DFT results

Crystal	Case	Functional	d(Ni–Cl) [Å]	Ni–O(hydroxide) bond distance [Å]	min. Ni–water bond length [Å]	Maximum Ni–O distance to coordinated water [Å]
aqueous [NiCl2(OH)(H2O)3]⁻	octahedral, triplet	B3LYP-D4/C-PCM with no outer waters	2.412	2.016	2.155	2.260